Simulation summary

Task: estimate the HISS result for the (001) facet of ZrSnO$_{4}$ in C2/c (5.7 Å film).
Answer: electron affinity 3.0 eV

Q: What does PBEsol give for the (001) facet of scheelite-type scandium vanadate in I4$_{1}$/a (13.2 Å film)?
A: The electron affinity is 5.4 eV.

Task: estimate the HSE06 result for the (11-20) facet of MgCd$_{3}$S$_{2}$Se$_{2}$ in R3m (10.5 Å film).
Answer: electron affinity 3.9 eV

Q: What does HSEsol give for a (11-20) film of SrIn2SnO6 (about 11 Å thick (on the ordered crystal's own axes))?
A: The electron affinity is 4.3 eV.

Q: What does HSE06 give for a two-dimensional structure of Mo$_{2}$SSe$_{2}$Te (remark: doubtful)?
A: The electron affinity is 3.5 eV.

Q: What does r²SCAN+rVV10 give for a two-dimensional structure of WMoTe$_{4}$ in Cmm2 (3 layers)?
A: The electron affinity is 3.8 eV.

Q: What does sX-LDA give for the (11-20) facet of AcTlSe$_{2}$ in R-3m (9.0 Å film)?
A: The electron affinity is 2.6 eV.

Task: estimate the PBEsol result for the (010) surface of HgZnSSe in Pm (18.1 Å film).
Answer: electron affinity 4.7 eV

Task: estimate the HSE06 result for the (100) facet of cesium tetrafluoroantimonate(III) in C2 (15.1 Å film).
Answer: electron affinity 1.9 eV

Task: estimate the r²SCAN result for a two-dimensional structure of SnHfSe$_{3}$ in P2$_{1}$/m (1 layer).
Answer: electron affinity 4.7 eV

Task: estimate the HSE06 result for the (010) facet of NbVO$_{5}$ in P2$_{1}$/m (9.2 Å film).
Answer: electron affinity 4.6 eV

Task: estimate the r²SCAN+rVV10 result for a two-dimensional structure of PbCdBr$_{2}$I$_{2}$ in C2/m (4 layers).
Answer: electron affinity 3.7 eV

Task: estimate the r²SCAN result for the (110) surface of LaBiO2Se in P21/m (10.3 Å film).
Answer: electron affinity 2.9 eV

Task: estimate the HISS+SOC result for the (100) facet of SrMg$_{2}$O$_{3}$ in Immm (5.0 Å film).
Answer: electron affinity 2.1 eV

Task: estimate the HSE06+D3 result for a two-dimensional structure of titanium dibromide in C2/m (1 layer).
Answer: electron affinity 4.1 eV

Q: What does HSE06+D3(BJ) give for a two-dimensional structure of W$_{2}$Mo$_{3}$S$_{5}$Se$_{5}$ in Cm (1 layer) (remark: doubtful)?
A: The electron affinity is 3.9 eV.

Task: estimate the r²SCAN result for the (110) facet of sodium gallate in I-42d (7.3 Å film).
Answer: electron affinity 3.0 eV

Q: What does r²SCAN give for a thin film exposing the (010) face of Hg$_{3}$ZnS$_{4}$ (about 8 Å thick (on the ordered crystal's own axes))?
A: The electron affinity is 4.6 eV.

Q: What does HSE06 give for the (010) facet of CuGaSTe in Cc (4.0 Å film)?
A: The electron affinity is 3.2 eV.

Task: estimate the WC result for the (11-20) facet of Y$_{2}$CF$_{2}$ in P-3m1 (9.1 Å film).
Answer: electron affinity 1.7 eV

Q: What does HISS give for the (11-20) facet of CsNaPH in P3m1 (5.1 Å film)?
A: The electron affinity is 1.2 eV.

Q: What does r²SCAN give for the (100) facet of B-type lutetia (17.9 Å film)?
A: The electron affinity is 1.6 eV.
When Lu2O3 (Ia-3) is measured, the electron affinity is 2 eV.

Q: What does HSE06 give for the (100) facet of RbCl$_{2}$ in I4/mmm (4.5 Å film)?
A: The electron affinity is 3.0 eV.

Q: What does TASK give for the (010) facet of Mg$_{2}$Ta$_{2}$O$_{7}$ in P-1 (10.3 Å film)?
A: The electron affinity is 1.5 eV.